DFT results

With DFT (PBE), we obtain for Zr2NbC3 (space group P-3m1) a formation energy of -0.84 eV per atom.
With SevenNet-l3i5 (machine-learned potential), we obtain for NaSc₂FeO₆ (space group No. 148) a mean atomic volume of 12.3 Å³/atom.
Calculations on ordered AlP₀.₅As₀.₅ (space group No. 156) (-3% (112̄0) biaxial strain) with DFT (PBEsol) (remark: without LO-TO splitting) yield a maximum zone-center phonon frequency (no LO-TO splitting) of 474 cm⁻¹.
With rVV10, we obtain for CdGe₂I₆ (space group No. 164) a polycrystalline shear modulus in the Voigt-Reuss-Hill approximation of 9.26 GPa, a modulus of elasticity (Hill average) of 24.04 GPa, an elastic stiffness c11 of 39.66 GPa, an elastic stiffness c12 of 14.57 GPa and an elastic stiffness c13 of 11.05 GPa.
With PET-OMAD-S (machine-learned potential), we obtain for PdNi₃Sn₂Si₂ (space group No. 6) (-1.5% (001) biaxial strain) a mean atomic volume of 14.9 Å³/atom.
With HSE06@PBE, we obtain for Ga₂O₃ (space group No. 60) (+2.4% biaxial strain in (001), no Poisson relaxation) a computed lowest direct band-gap energy E_dir of 3.635 eV. In the lab, unstrained Ga2O3 (β, C2/m) shows a smallest direct gap of 4.9 eV (ARPES).
Calculations on AgNbO₃ (space group No. 227) with DFT (PBE) yield a polycrystalline shear modulus in the Voigt-Reuss-Hill approximation of 49.78 GPa, a modulus of elasticity (Hill average) of 131.1 GPa, an elastic stiffness c11 of 171.2 GPa, an elastic stiffness c12 of 92.74 GPa and an elastic stiffness c44 of 58.38 GPa.
With MS2, we obtain for BiSbS3 (space group Immm) a density of states N(E) averaged over approximately EF ± 0.2 eV of 0.293 states/eV per atom.
With DFT (PBEsol), we obtain for MnFeNi2P2 (space group Pmn21) (+1% biaxial strain in the (001) plane) a density of states N(E) averaged over approximately EF ± 0.4 eV of 0.688 states/eV per atom, a degree of spin polarisation around EF of -49.30 %, a highest spin moment of any atom of 1.849 μ_B, a total energy per atom referenced to zero strain of 1.971 meV/atom and a mean biaxial stress (tension positive) of 3.132 GPa.
With HSE06@PBE, we obtain for BN (space group No. 42) a computed electronic band gap of 4.61 eV. When BN (hexagonal, P63/mmc) is measured, the band gap is 5.97 eV (bulk).
With DFT (PBEsol), we obtain for Mn₃Co₃GaSi (space group No. 99) a total magnetic moment per atom of 1.04 μB/atom.
With DFT (PBE), we obtain for ZrWTe₈ (space group No. 89) (+2% (110) biaxial strain) a density of states N(E) averaged over approximately EF ± 0.2 eV of 0.293 states/eV per atom.